Hf$_2$SiC (No. 194) by PBEsol -> bulk elastic modulus 173 GPa
LaNi2In2B (P4/mmm) by PET-OMat-S (machine-learned potential) -> bulk elastic modulus 100 GPa